Simulation summary

clean Ti(0001), ordered monolayer of the amine C8H19N (R-NH2 → RNH2*, R = octyl), molecular coverage 5.39 nm⁻², 2 per periodic cell by rev-vdW-DF2 (remark: r2SCAN+rVV10's magnetism here may be an artefact; without spin, though the layer may be magnetic) => number of gauche bonds in the tails 0 per cell, mean number of bonds to the surface 1 per molecule, mean bond length from the molecule's N to the surface's Ti 2.26 Å
clean Ni(111), ordered monolayer of the thiol C11H24S (R-SH → RS* + ½ H2, R = undecyl), molecular coverage 4.81 nm⁻², 1 per periodic cell by rev-vdW-DF2 => number of gauche bonds in the tails 0 per cell, mean number of bonds to the surface 3 per molecule, mean bond length from the molecule's S to the surface's Ni 2.24 Å
bare β-Ga2O3(010), ordered monolayer of the sulfonic acid C18H38O3S (R-SO3H → RSO3* + H*, R = octadecyl, H* on a surface anion), 4.37 molecules per nm², 3 per cell by rev-vdW-DF2 => number of gauche bonds in the tails 0 per cell, mean number of bonds to the surface 1.33 per molecule, mean bond length from the molecule's O to the surface's Ga 1.97 Å
uncovered (0001) surface of the hexagonal phase of La2O3, ordered monolayer of the thiol C4H10S (R-SH → RS* + H*, R = butyl, H* on a surface anion), molecular coverage 4.99 nm⁻², 2 per periodic cell by rev-vdW-DF2 (remark: includes a rearrangement of the surface) => number of gauche bonds in the tails 0 per cell, mean number of bonds to the surface 3 per molecule, mean bond length from the molecule's S to the surface's La 3.05 Å
clean Ag(111), ordered monolayer of the carboxylic acid C7H5F9O2 (R-COOH → RCOO* + ½ H2, R = 1H,1H,2H,2H-perfluorohexyl), molecular coverage 2.32 nm⁻², 1 per periodic cell by rev-vdW-DF2 => number of gauche bonds in the tails 0 per cell, mean number of bonds to the surface 3 per molecule, mean bond length from the molecule's O to the surface's Ag 2.38 Å
clean anatase TiO2(101) surface, ordered monolayer of the phosphonic acid C11H23O3P (R-PO(OH)2 → RPO3H* + H*, R = undec-10-enyl, H* on a surface anion), molecular coverage 5.17 nm⁻², 2 per periodic cell by rev-vdW-DF2 (remark: protons moved, so the layer isn't quite the equation's product) => number of gauche bonds in the tails 0 per cell, mean number of bonds to the surface 1 per molecule, mean bond length from the molecule's O to the surface's Ti 2.07 Å
bare NiAl(110), ordered monolayer of the carboxylic acid C7H5F9O2 (R-COOH → RCOO* + ½ H2, R = 1H,1H,2H,2H-perfluorohexyl), 3.46 molecules per nm², 2 per cell by rev-vdW-DF2 => number of gauche bonds in the tails 0 per cell, mean number of bonds to the surface 2 per molecule, mean bond length from the molecule's O to the surface's Al 1.90 Å
clean Cu(110), ordered monolayer of the phosphonic acid C4H11O3P (R-PO(OH)2 → RPO3H* + ½ H2, R = butyl), molecular coverage 3.72 nm⁻², 1 per periodic cell by rev-vdW-DF2 => number of gauche bonds in the tails 0 per cell, mean number of bonds to the surface 3 per molecule, mean bond length from the molecule's O to the surface's Cu 2.06 Å
adsorbate-free TiN(100), ordered monolayer of the carboxylic acid C12H22O2 (R-COOH → RCOO* + ½ H2, R = undec-10-enyl), molecular coverage 4.48 nm⁻², 2 per periodic cell by rev-vdW-DF2 => number of gauche bonds in the tails 0 per cell, mean number of bonds to the surface 2 per molecule, mean bond length from the molecule's O to the surface's Ti 2.07 Å
bare tetragonal SrTiO3(001), SrO-ended, ordered monolayer of the alcohol C8H18O (R-OH → RO* + H*, R = octyl, H* on a surface anion), molecular coverage 4.95 nm⁻², 3 per periodic cell by rev-vdW-DF2 => number of gauche bonds in the tails 0 per cell, mean number of bonds to the surface 2 per molecule, mean bond length from the molecule's O to the surface's Sr 2.56 Å
clean Pt(111), ordered monolayer of the phosphonic acid C8H19O3P (R-PO(OH)2 → RPO3* + H2, R = octyl), molecular coverage 3.75 nm⁻², 1 per periodic cell by rev-vdW-DF2 => number of gauche bonds in the tails 0 per cell, mean number of bonds to the surface 3 per molecule, mean bond length from the molecule's O to the surface's Pt 2.08 Å
clean Rh(111), ordered monolayer of the phosphonic acid C10H6F17O3P (R-PO(OH)2 → RPO3H* + ½ H2, R = 1H,1H,2H,2H-perfluorodecyl), molecular coverage 3.22 nm⁻², 2 per periodic cell by rev-vdW-DF2 => number of gauche bonds in the tails 0 per cell, mean number of bonds to the surface 2.5 per molecule, mean bond length from the molecule's O to the surface's Rh 2.20 Å
bare CoSi2(111), ending in a Si-Co-Si trilayer, ordered monolayer of the amine C4H11N (R-NH2 → RNH2*, R = butyl), molecular coverage 3.28 nm⁻², 2 per periodic cell by rev-vdW-DF2 (remark: not every molecule is bonded to the surface) => number of gauche bonds in the tails 0 per cell, mean number of bonds to the surface 0.5 per molecule, bond length from the molecule's N to the surface's Si 1.93 Å
adsorbate-free RuAl(110), ordered monolayer of the thiol C11H22S (R-SH → RS* + ½ H2, R = undec-10-enyl), molecular coverage 3.19 nm⁻², 2 per periodic cell by rev-vdW-DF2 (remark: r2SCAN+rVV10's magnetism here may be an artefact) => number of gauche bonds in the tails 0 per cell, mean number of bonds to the surface 2 per molecule, mean bond length from the molecule's S to the surface's Ru 2.33 Å
bare AlN(10-10), ordered monolayer of the thiol C6H5F9S (R-SH → RS* + H*, R = 1H,1H,2H,2H-perfluorohexyl, H* on a surface anion), 2.59 molecules per nm², 2 per cell by rev-vdW-DF2 => number of gauche bonds in the tails 0 per cell, mean number of bonds to the surface 2 per molecule, mean bond length from the molecule's S to the surface's Al 2.39 Å, bond length from the molecule's F to the surface's Al 2.13 Å
Si(111), with one OH on each top Si atom, ordered monolayer of the silanetriol C10H7F17O3Si (O-H* + R-Si(OH)3 → O-Si(OH)2R* + H2O, R = 1H,1H,2H,2H-perfluorodecyl), molecular coverage 2.23 nm⁻², 2 per periodic cell by rev-vdW-DF2 (remark: the silanes aren't cross-linked) => number of gauche bonds in the tails 0 per cell, mean number of bonds to the surface 1 per molecule, mean bond length from the molecule's Si to the surface's O 1.64 Å
clean rutile SnO2 (110) surface, ordered monolayer of the carboxylic acid C5H10O2 (R-COOH → RCOO* + H*, R = butyl, H* on a surface anion), molecular coverage 4.66 nm⁻², 2 per periodic cell by rev-vdW-DF2 (remark: sensitive to the slab's thickness; not every molecule is bonded to the surface; protons moved, so the layer isn't quite the equation's product) => number of gauche bonds in the tails 0 per cell, mean number of bonds to the surface 1 per molecule, mean bond length from the molecule's O to the surface's Sn 2.17 Å
bare Nb(110), ordered monolayer of the phosphonic acid C8H19O3P (R-PO(OH)2 → RPO3H* + ½ H2, R = octyl), 4.34 molecules per nm², 1 per cell by rev-vdW-DF2 => number of gauche bonds in the tails 0 per cell, mean number of bonds to the surface 4 per molecule, mean bond length from the molecule's O to the surface's Nb 2.32 Å
bare Ta(110), ordered monolayer of the thiol C12H23F3S (R-SH → RS* + ½ H2, R = 12,12,12-trifluorododecyl), 3.26 molecules per nm², 1 per cell by rev-vdW-DF2 => number of gauche bonds in the tails 0 per cell, mean number of bonds to the surface 4 per molecule, mean bond length from the molecule's S to the surface's Ta 2.58 Å
clean Au(111), ordered monolayer of the amine C8H19N (R-NH2 → RNH2*, R = octyl), molecular coverage 4.58 nm⁻², 1 per periodic cell by rev-vdW-DF2 (remark: without the herringbone reconstruction) => number of gauche bonds in the tails 0 per cell, mean number of bonds to the surface 1 per molecule, bond length from the molecule's N to the surface's Au 2.51 Å
clean Ir(111), ordered monolayer of the amine C4H11N (R-NH2 → RNH2*, R = butyl), molecular coverage 5.24 nm⁻², 1 per periodic cell by rev-vdW-DF2 => number of gauche bonds in the tails 0 per cell, mean number of bonds to the surface 1 per molecule, bond length from the molecule's N to the surface's Ir 2.19 Å
clean Co(0001), ordered monolayer of the alcohol C10H5F17O (R-OH → RO* + ½ H2, R = 1H,1H,2H,2H-perfluorodecyl), molecular coverage 3.81 nm⁻², 2 per periodic cell by rev-vdW-DF2 => number of gauche bonds in the tails 0 per cell, mean number of bonds to the surface 3 per molecule, mean bond length from the molecule's O to the surface's Co 1.99 Å
hydroxylated monoclinic ZrO2(-111), with 4.5 bridging OH per nm², ordered monolayer of the aminosilane C22H49NSi (O-H* + R-SiMe2(NMe2) → O-SiMe2R* + HNMe2, R = octadecyl), 2.25 molecules per nm², 1 per cell by rev-vdW-DF2 (remark: includes a rearrangement of the surface) => number of gauche bonds in the tails 0 per cell, mean number of bonds to the surface 1 per molecule, bond length from the molecule's Si to the surface's O 1.66 Å
bare RuO2(110), ordered monolayer of the phosphonic acid C4H11O3P (R-PO(OH)2 → RPO3H* + H*, R = butyl, H* on a surface anion), 2.55 molecules per nm², 1 per cell by rev-vdW-DF2 (remark: r2SCAN+rVV10's magnetism here may be an artefact; without spin, though the layer may be magnetic) => number of gauche bonds in the tails 0 per cell, mean number of bonds to the surface 2 per molecule, mean bond length from the molecule's O to the surface's Ru 2.09 Å